Simulation summary

According to r2SCAN meta-GGA, a Zn atom (bonded to 4 O; to 5 O without the defect; 2.38 Å from the defect) at interstitial H (charge +1; as a hydroxyl; nearest metals Zn at 2.4 Å, In at 2.5 Å, Zn at 2.6 Å, In at 2.7 Å and Zn at 2.7 Å) in a-In-Zn-O (cation ratio In:Zn = 1:1) (remark: not checked against measurements; a learned potential made the glass; includes a lasting rearrangement of the glass; without the cell's charged background, about 0.2 eV higher per unit of positive charge; with the core hole its sign may differ) has an initial-state chemical shift of the Zn 1s binding energy from its mean in the defect-free film of -0.52 eV and an initial-state chemical shift of the Zn 1s XPS binding energy from the same atom's defect-free value of -0.24 eV.

According to r2SCAN meta-GGA, a Zn atom (bonded to 4 O; 3.71 Å from the defect) at an O vacancy (charge +2; the missing O was bonded to 1 Ga and 2 Zn; nearest metals Zn at 1.9 Å, Ga at 2.1 Å, Zn at 2.6 Å, Zn at 2.8 Å and Zn at 3.3 Å) in amorphous InGaZnO4 (remark: not checked against measurements; a learned potential made the glass; without the cell's charged background, about 0.2 eV higher per unit of positive charge; with the core hole its sign may differ) has an initial-state chemical shift of the Zn 1s binding energy from its mean in the defect-free film of 0.40 eV and an initial-state chemical shift of the Zn 1s XPS binding energy from the same atom's defect-free value of 0.14 eV.

At the r2SCAN meta-GGA level, a Zn atom (bonded to 4 O; 3.47 Å from the defect) at an O vacancy holding one H (charge +1; as H on metal; the missing O was bonded to 2 In and 2 Zn; nearest metals In at 1.9 Å, Zn at 2.5 Å, In at 2.6 Å, Zn at 3.0 Å and Zn at 3.4 Å) in a-InGaZnO (In:Ga:Zn = 1:1:2) (remark: not checked against measurements; a learned potential made the glass; without the cell's charged background, about 0.2 eV higher per unit of positive charge; with the core hole its sign may differ) shows an initial-state chemical shift of the Zn 1s binding energy from its mean in the defect-free film of 0.47 eV and an initial-state chemical shift of the Zn 1s XPS binding energy from the same atom's defect-free value of 0.19 eV.

At the r2SCAN meta-GGA level, a Zn atom (bonded to 4 O; 3.25 Å from the defect) at an O vacancy holding two H (charge 0; as two H on metals; the missing O was bonded to 1 In and 3 Zn; nearest metals Zn at 2.1 Å, Zn at 2.1 Å, Zn at 2.3 Å, In at 2.3 Å and Zn at 3.2 Å) in a-In-Zn-O (cation ratio In:Zn = 1:3) (remark: not checked against measurements; a learned potential made the glass; with the core hole its sign may differ) shows an initial-state chemical shift of the Zn 1s binding energy from its mean in the defect-free film of -0.23 eV and an initial-state chemical shift of the Zn 1s XPS binding energy from the same atom's defect-free value of -0.08 eV.

At the r2SCAN meta-GGA level, a Zn atom (bonded to 4 O; 3.85 Å from the defect) at interstitial H (charge +1; as a hydroxyl; nearest metals Zn at 2.3 Å, Zn at 2.4 Å, Zn at 2.5 Å, Zn at 2.6 Å and In at 2.7 Å) in a-InGaZnO (In:Ga:Zn = 1:1:4) (remark: not checked against measurements; a learned potential made the glass; without the cell's charged background, about 0.2 eV higher per unit of positive charge; with the core hole its sign may differ) shows an initial-state chemical shift of the Zn 1s binding energy from its mean in the defect-free film of -0.31 eV and an initial-state chemical shift of the Zn 1s XPS binding energy from the same atom's defect-free value of 0.00 eV.

According to r2SCAN meta-GGA, a Zn atom (bonded to 4 O and 1 H; to 5 O without the defect; 1.85 Å from the defect) at interstitial H (charge -1; as H on metal; nearest metals Ga at 1.8 Å, Zn at 1.9 Å, In at 2.0 Å, Ga at 3.3 Å and Zn at 3.7 Å) in amorphous In-Ga-Zn oxide (In:Ga:Zn = 2:2:1) (remark: not checked against measurements; a learned potential made the glass; usually not the lowest form at this charge; without the cell's charged background, about 0.2 eV higher per unit of positive charge; with the core hole its sign may differ) has an initial-state chemical shift of the Zn 1s binding energy from its mean in the defect-free film of 0.65 eV and an initial-state chemical shift of the Zn 1s XPS binding energy from the same atom's defect-free value of 0.50 eV.

According to r2SCAN meta-GGA, a Zn atom (bonded to 4 O; 3.38 Å from the defect) at an O vacancy (charge +2; the missing O was bonded to 2 Ga and 1 Zn; nearest metals Ga at 1.9 Å, Ga at 2.0 Å, Zn at 2.2 Å, Zn at 3.1 Å and Ga at 3.2 Å) in amorphous Ga-Zn oxide (Ga:Zn = 1:1) (remark: not checked against measurements; a learned potential made the glass; without the cell's charged background, about 0.2 eV higher per unit of positive charge; with the core hole its sign may differ) has an initial-state chemical shift of the Zn 1s binding energy from its mean in the defect-free film of -0.05 eV and an initial-state chemical shift of the Zn 1s XPS binding energy from the same atom's defect-free value of 0.27 eV.

According to r2SCAN meta-GGA, a Zn atom (bonded to 4 O; 3.05 Å from the defect) at interstitial H (charge -1; as H on metal; nearest metals In at 1.8 Å, In at 2.3 Å, Zn at 2.4 Å, Zn at 3.0 Å and Zn at 3.1 Å) in a-InGaZnO (In:Ga:Zn = 2:1:1) (remark: not checked against measurements; a learned potential made the glass; usually not the lowest form at this charge; without the cell's charged background, about 0.2 eV higher per unit of positive charge; with the core hole its sign may differ) has an initial-state chemical shift of the Zn 1s binding energy from its mean in the defect-free film of -0.24 eV and an initial-state chemical shift of the Zn 1s XPS binding energy from the same atom's defect-free value of -0.28 eV.

At the r2SCAN meta-GGA level, a Zn atom (bonded to 5 O; 3.65 Å from the defect) at an O vacancy (charge +2; the missing O was bonded to 1 In and 2 Zn; nearest metals Zn at 2.2 Å, In at 2.6 Å, Zn at 2.9 Å, Zn at 3.2 Å and In at 3.2 Å) in a-InGaZnO (In:Ga:Zn = 3:1:2) (remark: not checked against measurements; a learned potential made the glass; without the cell's charged background, about 0.2 eV higher per unit of positive charge; with the core hole its sign may differ) shows an initial-state chemical shift of the Zn 1s binding energy from its mean in the defect-free film of 0.04 eV and an initial-state chemical shift of the Zn 1s XPS binding energy from the same atom's defect-free value of 0.10 eV.

According to r2SCAN meta-GGA, a Zn atom (bonded to 4 O; 2.86 Å from the defect) at interstitial H (charge +1; as a hydroxyl; nearest metals Ga at 2.3 Å, Zn at 2.6 Å, Ga at 2.7 Å, Zn at 2.9 Å and Zn at 3.1 Å) in amorphous Ga-Zn oxide (Ga:Zn = 1:5) (remark: not checked against measurements; a learned potential made the glass; without the cell's charged background, about 0.2 eV higher per unit of positive charge; with the core hole its sign may differ) has an initial-state chemical shift of the Zn 1s binding energy from its mean in the defect-free film of -0.51 eV and an initial-state chemical shift of the Zn 1s XPS binding energy from the same atom's defect-free value of 0.04 eV.

At the r2SCAN meta-GGA level, a Zn atom (bonded to 4 O; 3.60 Å from the defect) at an O vacancy holding two H (charge 0; as two H on metals; the missing O was bonded to 2 Ga and 1 Zn; nearest metals Ga at 1.7 Å, Zn at 2.0 Å, Ga at 2.0 Å, Ga at 3.1 Å and In at 3.4 Å) in a-InGaZnO (In:Ga:Zn = 1:3:2) (remark: not checked against measurements; a learned potential made the glass; with the core hole its sign may differ) shows an initial-state chemical shift of the Zn 1s binding energy from its mean in the defect-free film of -0.43 eV and an initial-state chemical shift of the Zn 1s XPS binding energy from the same atom's defect-free value of 0.26 eV.

At the r2SCAN meta-GGA level, a Zn atom (bonded to 5 O; 3.07 Å from the defect) at interstitial H (charge -1; as a hydroxyl; nearest metals Zn at 2.4 Å, Ga at 2.5 Å, Zn at 2.5 Å, Zn at 2.5 Å and Ga at 3.0 Å) in amorphous Ga-Zn oxide (Ga:Zn = 1:2) (remark: not checked against measurements; a learned potential made the glass; metals trap two of the electrons, and in HSE06 such forms are almost never as stable as charge +1; without the cell's charged background, about 0.2 eV higher per unit of positive charge; with the core hole its sign may differ) shows an initial-state chemical shift of the Zn 1s binding energy from its mean in the defect-free film of -0.52 eV and an initial-state chemical shift of the Zn 1s XPS binding energy from the same atom's defect-free value of -0.12 eV.